Crystal & Symmetry & System & measured & Theory & Remark & Result \\
\hline
In$_{3}$GaSe$_{2}$S$_{2}$ & No. 156 & (0001) in-plane biaxial strain of +3%, no out-of-plane cell relaxation & - & PBE+D3(BJ) & - & average nearest-neighbour interatomic distance 2.583 Å; minimum first-shell distance around Ga 2.480 Å; maximum distance from Ga to its first-shell neighbors 2.634 Å \\
Ge$_{2}$Y$_{2}$Te$_{5}$ & No. 164 & -0.75% (0001) biaxial strain & - & GGA-PBE & - & theoretical energy band gap 1.0 eV \\
platinum(IV) selenide (PtSe$_{2}$) & - & freestanding sheet, ε$_{yy}$ = +2.4%, other strain components zero, y in-plane and ⊥ shortest lattice vector & - & HSE06 hybrid DFT & - & electron affinity χ 4.3 eV \\
BiSbTe$_{3}$ & No. 10 & - & - & GGA-PBEsol & doubtful: the gap is so narrow that the bands may be crossed or inverted & theoretical E$_{g}$ (direct) 0.108 eV \\
manganese platinum telluride MnPtTe$_{2}$ & No. 51 & +1% [100] uniaxial strain & - & GGA-PBEsol & - & net magnetization 0.8 Bohr magnetons per atom \\
Pb$_{4}$S$_{2}$SeTe & No. 6 & - & - & r2SCAN+rVV10 & - & volume 29 Å³/atom \\
vanadium(IV) sulfide (VS$_{2}$) & No. 164 & - & - & PBE+D3(BJ) & - & volume 16 Å³/atom \\
calcium cadmium zinc selenide CaCdZnSe$_{3}$ & No. 156 & - & - & GGA-PBEsol & doubtful & static ε$_{r}$ 10 \\
Be12V & I4/mmm & +0.5% biaxial strain in the (001) plane & unstrained Be12V (I4/mmm): density 2.35 g/cm³ (specific gravity); unstrained Be12V (ThMn12 type, I4/mmm): a = 7.278, c = 4.212 Å & GGA-PBEsol & - & cell parameter a 7.255 Å; c-axis lattice parameter 4.141 Å; D$_{calc}$ 2.424 g/cm^3; average nearest-neighbour interatomic distance 2.155 Å; minimum first-shell distance around V 2.531 Å; maximum distance from V to its first-shell neighbors 2.766 Å \\
lanthanum scandium aluminum oxide La$_{2}$ScAlO$_{6}$ & No. 87 & +1% (001) biaxial strain & - & GGA-PBEsol & - & volume 12 Å³/atom \\
Mn-Fe-Ni compound Mn$_{2}$FeNi$_{3}$ & No. 47 & -1% [100] uniaxial strain & - & vdW-DF-cx & - & density of states within about 0.2 eV of the Fermi energy 1.245 states/eV per atom; spin polarization around the Fermi energy 27.59 %; maximum local spin moment 2.354 μ_B \\
strontium hafnium tin oxide Sr$_{2}$HfSnO$_{6}$ & No. 123 & - & - & r2SCAN meta-GGA & - & theoretical energy band gap 3.1 eV \\
Ho-Ir-Sn compound HoIr$_{2}$Sn$_{2}$ & No. 139 & - & - & GGA-PBEsol & - & net magnetization 0.7 Bohr magnetons per atom \\
Pt-Ag-Cu-Al compound Pt$_{5}$AgCu$_{3}$Al$_{3}$ & No. 10 & - & - & MACE-MPA-0 (machine-learned potential) & - & lowest ω$_{opt}$(Γ) (< 0 if imaginary) 64.42 cm-1 \\
Sc-Tl-Bi compound Sc$_{2}$TlBi$_{3}$ & No. 187 & - & - & GGA-PBE & - & D$_{calc}$ 8.186 g/cm^3; average nearest-neighbour interatomic distance 3.052 Å; cell parameter a 4.642 Å; c-axis lattice parameter 10.02 Å; Tl-site bond length averaged over the 8 nearest neighbours 3.347 Å \\
diniobium pentoxide (Nb$_{2}$O$_{5}$) & No. 59 & - & - & DFT-LDA & doubtful: it includes the strain energy of another functional's geometry & relative energy E$_{rel}$ (reference: I4/mmm structure) -175.8 meV atom⁻¹ \\